According to vdW-DF3-opt1, the potassium sodium magnesium telluride KNaMgTe2 (I-4m2, #119) has a lowest optical phonon frequency at Γ (imaginary shown as negative) of 50.08 cm-1. At the PBEsol level, the cesium rubidium indium chloride CsRb2InCl6 (R3, #146) shows a lowest optical phonon frequency at Γ (imaginary shown as negative) of 41.54 cm-1, an orientationally averaged electronic relative permittivity ε_r,∞ of 2.571, a polarization-averaged long-wavelength refractive index of 1.604 and a linear birefringence (e-ray index minus o-ray index) of -0.009.